DFT results

crystal	space group	case	method	remark	result
O⁻ + BH⁺ ion-pair channel of gas-phase B(O)H under electron impact	-	-	B2GP-PLYP-D3(BJ)//ωB97X-D3(BJ)	not checked against measurements	thermodynamic energy threshold E_thr at 0 K 17.77 eV
one fluorine atom introduced into the amorphous TiSi structure	-	in one cell, at the highest saddle of the easiest endless path, with nearby atoms Ti 2.10, Ti 2.12, Ti 2.19, Si 2.28 Å away	r2SCAN meta-GGA	a learned potential made the glass	imaginary vibrational frequency of F in the fixed host (lowest of three modes) 162 cm⁻¹; second-highest of the three vibrational frequencies of F in the frozen host 257 cm⁻¹; highest of the three normal-mode frequencies of fluorine in a rigid host 369 cm⁻¹
Si	-	arsenic substitutional complexed with a platinum substitutional, charge 0, spin 1/2, about Cs symmetry, nucleus: Si with 3 Si at 2.34 to 2.36 Å and 1 As at 2.38 Å, 3.88 Å from the atom with the most spin, mean of 2 alike	HSE06 hybrid DFT	-	integrated spin magnetization in the atom's Voronoi volume 0.017 electrons; s-orbital spin population in the atom's PAW sphere 0.001 electrons; spin-up minus spin-down p occupation in the atom's PAW sphere 0.006 electrons; integrated d spin density inside the atomic PAW sphere 0.001 electrons
ferroelectric Pca2_1 Hf0.5Zr0.5O2(001) film sandwiched between W(110) electrodes under short-circuit conditions	-	8 cation planes thick, ordered alloy, bcc W strained to fit the film, abrupt single-domain model, polarization counted from cubic fluorite, with Ti in place of all the outermost cations at its top interface, polarized toward the top interface, planes counted from the interface that the polarization points away from	r2SCAN+rVV10	not checked against measurements	mean Bader charge per cation in cation plane 1 2.45 e; mean Bader charge per cation in cation plane 2 2.67 e; mean Bader charge per cation in cation plane 3 2.67 e; mean Bader charge per cation in cation plane 4 2.67 e; mean Bader charge per cation in cation plane 5 2.67 e; mean Bader charge per cation in cation plane 6 2.67 e
amorphous Ta2O5 surface bearing 4.7 OH groups per nm²	-	reaction [C4H9O3P]H* + Ru(EtCp)2 → [C4H9O3P]Ru(EtCp)* + EtCpH (Ru(EtCp)2 = bis(ethylcyclopentadienyl)ruthenium) at a full inhibitor layer of butylphosphonic acid (bound by BuPO3H2 + OH* → PC4H10O3* + H2O; 4.7 per nm²), A = 1.27 nm², P = 10 Pa	transition-state theory on HSE06-D3(BJ)//r2SCAN+rVV10	not checked against measurements; from a constrained structure, not a true saddle; one patch of a glass that a learned potential made; the slab has a lower form; with estimated vibrations	E_a(from adsorbed state, 250 °C) in the Arrhenius rate law 6.35 eV; log10 of the forward rate constant from the adsorbed state (s⁻¹) at 250 °C -49.1; log10 γ (γ = reaction probability per collision) at 250 °C -61.8
the reaction Mo(C6H6)2(g) + 2 SiH2I2(g) → MoSi2(s) + 2 C6H6(g) + 4 HI(g)	-	-	r2SCAN+rVV10//rev-vdW-DF2	this method missed its lab check, putting depositions too far uphill	reaction energy from total electronic energies -0.51 eV; Gibbs reaction energy at 200 °C, all gases at 1 bar each -2.47 eV; Gibbs reaction energy at 300 °C, all gases at 1 bar each -2.84 eV; Gibbs reaction energy at 400 °C, all gases at 1 bar each -3.22 eV
polar orthorhombic HfO2	Pca21, no. 29	selenium-for-oxygen substitution, Wyckoff 4a site, coordinated by 3 Hf and 1 O, mean neighbour distance 2.21 Å	r2SCAN with HSE06 band edges	-	zero-phonon line for electron capture in charge state +2 4.00 eV; d_FC (electron capture, initial charge state +2) 2.49 eV; mean phonon energy ħω for electron capture at q = +2 48 meV; lower limit of the Huang-Rhys parameter for electron capture at q = +2 51.8; classical electron capture barrier ΔE_b (initial charge +2) 0.23 eV; emission FWHM at 300 K for electron capture in charge state +2 0.95 eV
the reaction CH3C(CH2)CH3* + O* → CH3C(CH2)CH2* + OH* on Mo(110)	-	-	harmonic transition-state theory on rev-vdW-DF2	this method missed its lab check on barriers	base-10 logarithm of the per-site forward rate constant in s⁻¹ at 200 °C and unit coverages 0.7; base-10 logarithm of the per-site forward rate constant in s⁻¹ at 300 °C and unit coverages 2.9; base-10 logarithm of the per-site forward rate constant in s⁻¹ at 400 °C and unit coverages 4.4; log10 of the reverse rate constant in s⁻¹ at 300 °C, per site at unit coverages 5.0